Simulation summary

## Ag2In3 (space group C2/m, no. 12)
optB88-vdW results
remark: doubtful: it relaxed to a cell whose proportions differ from the given one's by over 8%
volume per atom: 23.0 Å^3/atom

## MgCdZnTe3 (space group Imm2, no. 44), (010) slab, 4.5 Å film
HSE results
avg. NN distance rNN: 2.667 Å
geometric slab thickness excluding atomic radii: 2.974 Å
shortest interatomic distance d_min: 2.574 Å

## TiIrGe (space group P-62c), Ga substituting for Ge, 1 in 12
GGA-PBEsol results
remark: doubtful: the average over energy may be far from the value at the Fermi level itself, and can even change the other way
mean density of states in a window of roughly ±0.4 eV centred on EF: 0.461 states/eV per atom

## Pd2Au3Sn2 (space group C2/m, no. 12), (100) slab, 13.8 Å film
r²SCAN+SOC results
mean density of states in a window of roughly ±0.2 eV centred on EF: 0.255 states/eV per atom

## Sc3Al3WO12 (space group R3, no. 146), neutral O_i center, 38-atom cell
r²SCAN results
remark: doubtful
highest spin magnetic moment among all atomic sites: 0.764 μB

## CoNi3Cu4 (space group P4mm, no. 99), neutral Cu_Co center, 32-atom cell, from the pure elements
r²SCAN results
E_f: 0.00 eV

## aluminate sodalite Cd4Al6O12S, neutral Cd_Al center, 46-atom cell
GGA-PBEsol results
total magnetic moment per cell: 1 μB
highest spin magnetic moment among all atomic sites: 0.144 μB

## Ag3Cd2HgP3S12 (space group C2, no. 5)
PET-MAD-S 1.6 (machine-learned potential) results
bulk modulus B0: 33 GPa

## Sc6Ga2O (space group Fm-3m)
DFT-LDA results
mean density of states in a window of roughly ±0.4 eV centred on EF: 0.939 states/eV per atom
arithmetic mean of the Voigt and Reuss shear moduli: 47.81 GPa
E_Hill: 122.0 GPa
elastic stiffness coefficient c11: 143.7 GPa
elastic stiffness coefficient c12: 64.50 GPa
elastic stiffness coefficient c44: 54.25 GPa

## ordered Si0.5Ge0.5 (space group R3m, no. 160)
r²SCAN results
calculated widest gap in the density of states around EF: 0.656 eV
calculated occupied-unoccupied gap: 0.656 eV
measured: Si0.5Ge0.5 (alloy, amorphous): optical gap 1.43 eV (film, hydrogenated a-Si,Ge:H, about 50 at.% Ge, magnetron sputtered, Tauc plot)

## Rh2ZnGe (space group P4/mmm, no. 123), Ir_Rh center, 1 in 16
r²SCAN results
ΔE_sub: 0.62 eV

## Al6PAs3Sb2 (space group Pm, no. 6), neutral P_As center (site 1 of 3), 24-atom cell, from the pure elements
HSE results
remark: doubtful: it includes the strain energy of another functional's geometry
E_f: -0.07 eV

## BaSr3Au4Sn2 (space group C2)
DFT-LDA results
remark: doubtful: it includes the strain energy of another functional's geometry
E_form: -0.75 eV per atom

## SrLa3Zn2 (space group P4/mmm, no. 123), (101) slab, 10.9 Å film
HSE results
electron work function: 3.00 eV

## Sc2AsTe (space group P63/mmc, no. 194), neutral As_i center, 32-atom cell
GGA-PBEsol results
remark: doubtful: the average over energy may be far from the value at the Fermi level itself, and can even change the other way
mean density of states in a window of roughly ±0.4 eV centred on EF: 0.453 states/eV per atom

## PdNi2Sn4 (space group R-3m, no. 166), neutral Sn_i center, 28-atom cell
r²SCAN+rVV10 results
mean density of states in a window of roughly ±0.4 eV centred on EF: 0.326 states/eV per atom

## IrPTe (space group P21/c, no. 14), (001) slab, 6.0 Å film
r²SCAN results
avg. NN distance rNN: 2.366 Å
geometric slab thickness excluding atomic radii: 4.328 Å
shortest interatomic distance d_min: 2.245 Å

## Hf3Zr4N7 (space group R3, no. 146), P_N center (site 2 of 3), 1 in 14
MACE-MPA-0 (machine-learned potential) results
ΔE_sub: 2.14 eV

## Sc4Rh2CoZn (space group R-3m, no. 166), La_Sc center (next to 1 Co, 4 Rh, 6 Sc and 3 Zn), 1 in 16
HSE results
mean density of states in a window of roughly ±0.4 eV centred on EF: 0.405 states/eV per atom

## ordered La4Ge2.5Sn0.5 (space group I-4, no. 82), Si_Ge center (site 1 of 2), 1 in 10
vdW-DF2 results
remark: doubtful: it includes the strain energy of another functional's geometry
ΔE_sub: 0.50 eV

## SrWO4 (space group C2/c), Bi substituting for W, 1 in 4
r²SCAN results
total magnetic moment per cell: 1 μB
highest spin magnetic moment among all atomic sites: 0.270 μB

## Pb3CdSnS5 (space group R3m, no. 160), (11-20) slab, 6.1 Å film
vdW-DF2 results
remark: doubtful: it includes the strain energy of another functional's geometry
surface energy σ: 0.46 J/m²

## Sc2CoSnO6 (space group R3, no. 146), S_O center (site 1 of 2), 1 in 24
GGA-PBEsol results
total magnetic moment per cell: 12 μB
highest spin magnetic moment among all atomic sites: 2.521 μB

## SiO2 (space group C2/c), Br substituting for O (site 1 of 3), 8.33% Br
TASK results
total magnetic moment per cell: 1 μB
highest spin magnetic moment among all atomic sites: 0.341 μB